First-principles data

We ran HSE06 on a complex of an Al substitutional and a B substitutional in diamond cubic silicon (charge -1, spin 1/2, about C3v symmetry, nucleus: Si with 4 Si at 2.36 to 2.37 Å, 5.75 Å from the atom with the most spin, mean of 3 alike) (remark: probably depends on the cell's size) and found that its net spin on the atom (in its Voronoi cell) is 0.011 electrons, its net p spin on the atom (in its PAW sphere) is 0.004 electrons and its net d spin on the atom (in its PAW sphere) is 0.001 electrons.